Calculated properties

We ran rev-vdW-DF2 on Ag6Si (C2/m) (remark: doubtful: it includes the strain energy of another functional's geometry) and found that its formation enthalpy is 0.1 eV/atom.
We ran GGA-PBEsol on Cu3AsTe4 (I-42m) (+2% [100] uniaxial strain) (remark: metallic, and in good metals electrons carry most of the heat; the lattice part leaves out scattering by electrons, so may be too high) and found that its lowest q = 0 optical phonon frequency ν_opt (minus sign if imaginary) is 52.87 1/cm, its κl,avg (300 K) is 5.805 W m⁻¹ K⁻¹, its phonon thermal conductivity perpendicular to the c-axis at 300 K is 6.199 W m⁻¹ K⁻¹, its κL,c(300 K) is 5.016 W m⁻¹ K⁻¹ and its mean κ_lat of the monoisotopic crystal at T = 300 K is 5.899 W m⁻¹ K⁻¹. In the lab, unstrained Cu3AsTe4 (phase not stated) shows a thermal conductivity of 5.9 W/(m K) (300 K).
We ran PET-OMat-S (machine-learned potential) on TiRhAs (P-62m) and found that its second-order elastic constant C44 is 67.16 GPa, its Voigt-Reuss-Hill Poisson ratio ν_VRH is 0.354, its speed of sound (longitudinal, polycrystalline) is 5.545 km/s, its polycrystalline transverse sound velocity is 2.639 km/s and its ΘD (elastic) is 355.9 K.
When B20 RuGe (-3% [001] uniaxial strain) is calculated with r²SCAN, the lowest q = 0 optical phonon frequency ν_opt (minus sign if imaginary) is 115.3 1/cm.
We ran HSEsol on AuSnSb (P3m1) and found that its calculated electronic band gap is 0.0 eV.
We ran DFT-LDA on GeInSbSe (P3m1) (remark: doubtful: it relaxed to a cell whose proportions differ from the given one's by over 8%) and found that its volume per atom is 28 Å³ per atom.
We ran r²SCAN on LaNi3Cu2 (P6/mmm) (+1.2% biaxial strain in the (0001) plane) and found that its lattice strain Δd/d0 of the (0001) planes is -0.805 %.
We ran r²SCAN+rVV10 on PdSiS4 (C2/m) and found that its hole eff. mass (directional harmonic avg.) is 0.909 mₑ.